Calculated properties

- α-Ga2O3 in space group R-3c with Zr on 1.56% of its Ga sites, N(Zr) = 6.5×10²⁰ cm⁻³, neutral dopants arranged periodically, fixed undoped r2SCAN cell, without spin-orbit interaction: LAK on r²SCAN geometries (remark: not checked against measurements) M_rms·V_cell for dopant scattering of electrons (q = 0.59 Å⁻¹, states 1.04 eV from E_c) 25 eV Å³
- cubic SrTiO3 (Pm-3m) with Zr on 6.25% of the Ti sites (1.0×10²¹ cm⁻³), periodic array of neutral dopants, at the undoped r2SCAN lattice, no spin-orbit coupling: TASK on r²SCAN geometries (remark: not checked against measurements; forms that distort the whole host were lower) M_rms·V_cell for dopant scattering of electrons (q = 0.80 Å⁻¹, states 0.09 eV from E_c) 70 eV Å³
- Ia-3 phase of In2O3 with selenium incorporated at 3.12% of its indium sites (9.5×10²⁰ dopants per cm³), periodically repeated neutral dopants, site with 6 O neighbors and point symmetry 1, r2SCAN lattice constants of the pristine host, no SOC: TASK on r²SCAN geometries (remark: not checked against measurements; another form is close in energy, and other methods may prefer it) M_rms·V_cell for dopant scattering of electrons (q = 0.62 Å⁻¹, states 1.21 eV from E_c) 96 eV Å³
- anatase TiO2:Ce (I41/amd) with Ce_Ti on 6.25% of Ti sites, 1.8×10²¹ cm⁻³, neutral dopants arranged periodically, fixed undoped r2SCAN cell, without spin-orbit interaction: DFT-r2SCAN (remark: not checked against measurements) M_rms·V_cell for dopant scattering of electrons (q = 0.66 Å⁻¹, states 0.12 eV from E_c) 61 eV Å³